Computed values

Compound	Space group	Theory	Nearest neighbours (Nb–Nb) [Å]	Nearest neighbours (Pt–Au) [Å]
Nb2PtAu	Cmmm, no. 65	r2SCAN	2.82	2.82